According to r²SCAN+rVV10, a two-dimensional structure of Sn<sub>2</sub>Ge<sub>2</sub>SeTe<sub>3</sub> (isotropic in-plane strain of -0.8%) (remark: doubtful) has an E<sub>vac</sub> − E<sub>CBM</sub> of 3.56 eV.
At the DFT-PBEsol level, a two-dimensional structure of SnSc<sub>2</sub>Se<sub>4</sub> (remark: doubtful) shows an E<sub>vac</sub> − E<sub>CBM</sub> of 5.01 eV.
According to PBE+U, a two-dimensional structure of cobalt(II) bromide has an E<sub>vac</sub> − E<sub>CBM</sub> of 4.61 eV.
At the DFT (r2SCAN) level, a two-dimensional structure of Hf<sub>4</sub>Se<sub>4</sub>TeS<sub>3</sub> (remark: doubtful) shows an E<sub>vac</sub> − E<sub>CBM</sub> of 5.02 eV.
At the hybrid DFT (HSE06) level, a two-dimensional structure of As<sub>2</sub>Te<sub>2</sub>Se shows an E<sub>vac</sub> − E<sub>CBM</sub> of 3.90 eV.
According to HSE06@PBE, a two-dimensional structure of tin monosulfide has an E<sub>vac</sub> − E<sub>CBM</sub> of 2.86 eV.
At the DFT-PBEsol level, a two-dimensional structure of platinum disulfide shows an E<sub>vac</sub> − E<sub>CBM</sub> of 4.57 eV.
According to hybrid DFT (HSE06), a two-dimensional structure of BiSbS<sub>3</sub> has an E<sub>vac</sub> − E<sub>CBM</sub> of 4.94 eV.